Simulation summary

Formula; Space group; System; Theory; Remark; Result
non-crystalline In–Ga–Zn oxide with [In]:[Ga]:[Zn] = 10:1:1; -; "O atom (neighbours Zn at 2.00 Å (which has 4 O), In at 2.09 Å (4 O), In at 2.15 Å (4 O), In at 2.64 Å (6 O); 2.75 Å from the defect) at an O vacancy (charge +1; the missing O was bonded to 4 In; nearest metals In at 2.2 Å, In at 2.3 Å, In at 2.4 Å and In at 2.7 Å)"; HSE06 on r²SCAN geometries; "a learned potential made the glass; it may ionize in a larger cell; this form is never the stable one in HSE06"; "site-projected s spin magnetisation (PAW sphere) 0.008 electrons; p contribution to the atom's net spin in its projector augmented-wave (PAW) sphere 0.040 electrons"
InGaZnO4; P2/m; vacancy of Ga next to interstitial H, with its cations ordered, net spin 1 μB at charge +1 and 0 μB at charge 0; HSE06 + one-dimensional multiphonon theory; "one charge is never the lowest (negative U); the carrier changes its orbital on the way; other routes probably dominate; such values missed their lab check badly, and real capture can be far faster"; "direct nonradiative multiphonon electron capture cross section at T = 300 K, initial charge state +1 5.1e-18 cm²; direct nonradiative multiphonon electron capture cross section at T = 150 K, initial charge state +1 1.2e-17 cm²; direct nonradiative multiphonon electron capture cross section at T = 450 K, initial charge state +1 3e-18 cm²; direct multiphonon electron capture coefficient at 300 K for the defect in charge state +1 1.2e-10 cm³/s; activation energy of the electron capture cross-section near 300 K, charge state +1 -0.03 eV"